Simulation summary

## alpha-Al2O3 (space group R-3c), Co on Al's site, neutral
r2SCAN results
minimum principal value of the onsite force-constant tensor Φii of the cobalt atom: 31.2 eV/Å²
intermediate principal on-site spring constant k_mid of cobalt: 32.9 eV/Å²
largest eigenvalue of the on-site force-constant matrix of Co: 32.9 eV/Å²